Computed values

| Formula | Case | Method | Remark | Peak value of the total electron ionisation cross-section Q$_{ion}$ [Å²] | Position of the maximum in the electron ionisation cross-section [eV] |
|---|---|---|---|---|---|
| gaseous Zn(allyl)Me | name: (allyl)(methyl)zinc | binary-encounter-Bethe (BEB) theory on Hartree-Fock orbitals with an ωB97M-V threshold | not checked against measurements | 13.5 | 74 |
| gaseous BHFCl | name: chlorofluoroborane | binary-encounter-Bethe (BEB) theory on Hartree-Fock orbitals with an ωB97M-V threshold | not checked against measurements | 5.72 | 84 |